Computed values

Task: estimate the r2SCAN+rVV10 result for triclinic C₅H₅N₉O₆ (space group P1̄, No. 2).
Answer: number of electrons in occupied 2p states per C atom 2.4, carbon 2p band centre (filled states only, valence band top at zero) -4.61 eV, number of electrons in occupied 1s states per H atom 0.5, hydrogen 1s band centre (filled states only, valence band top at zero) -6.57 eV, number of electrons in occupied 2p states per O atom 4.4 and oxygen 2p band centre (filled states only, valence band top at zero) -2.93 eV

Q: What does DFT-r2SCAN give for rhombohedral Mn₂Rb₃H₉ (space group R3̄c, No. 167)?
A: The electron eff. mass (ab plane) is 15 m₀ and the c-axis electron effective mass is 11 m₀.

Task: estimate the r2SCAN + spin-orbit coupling result for hexagonal RhAlO₃ (space group P6₃/mmc, No. 194).
Answer: valence-band spin splitting 0.00 meV, VB spin-splitting coefficient α 0.00 eV Å, conduction band spin-splitting energy 0.00 meV and k-linear conduction-band spin-splitting coefficient 0.00 eV Å

Q: What does r2SCAN+U+rVV10 shifted to the HSE06 gap give for tetragonal MnCuFr₂Cl₆ (space group I4/mmm, No. 139)?
A: The calculated onset energy in excess of the band gap E_g is 0.10 eV, the energy at which direct absorption first reaches 10 per micrometre is 1.99 eV and the ideal solar conversion efficiency of a 0.5 micron thick PV cell without phonon-assisted absorption is 23.5 %.

Task: estimate the DFT-r2SCAN result for rhombohedral molybdenum triboride (MoB₃) (space group R3̄m, No. 166).
Answer: unscreened Drude ħω_p 3.01 eV, smallest eigenvalue of the unscreened plasma frequency tensor 2.96 eV, solar absorptivity of the opaque material 53 %, T_lum (film thickness 10 nm) 26 %, width of the photon-energy range with hyperbolic dispersion 0.00 eV and average interband ε₂ between 800 and 2500 nm 16

Task: estimate the DFT-r2SCAN result for cubic ZnIrScY (space group F4̄3m, No. 216).
Answer: Fermi-level density of states 0.53 per eV per atom

Q: What does r2SCAN+rVV10 shifted to the HSE06 gap give for orthorhombic LiRb₂CsBr₄ (space group Cmcm, No. 63)?
A: The long-wavelength refractive index is 1.62, the electronic part of the relative permittivity (ε_el) is 2.62, the refractive index at 589 nm is 1.64, the long-wavelength birefringence is 0.004, the birefringence value (Δn) at λ = 589 nm is 0.004 and the Abbe number is 38.

Task: estimate the r2SCAN+rVV10 result for triclinic C₃₀H₃₄ (space group P1̄, No. 2).
Answer: CBM effective mass 2.70 m₀